| formula | case | functional | remark | ¹⁷O quadrupolar coupling constant C_Q [MHz] |
|---|---|---|---|---|
| InGaZnO4 quenched into the amorphous state at 270 K ps⁻¹ | O atom (bonded to 3 In and 1 Zn; 3.08 Å from the defect) at an O vacancy holding one H (charge +1; as H on metal; the missing O was bonded to 1 In and 2 Zn; nearest metals Zn at 1.8 Å, In at 2.2 Å, Zn at 2.3 Å, In at 2.8 Å and Ga at 3.1 Å) | HSE06 on r2SCAN geometries | such values missed their lab check; a learned potential made the glass; includes a lasting rearrangement of the glass; the sign means little, as η is near 1 | -2.08 |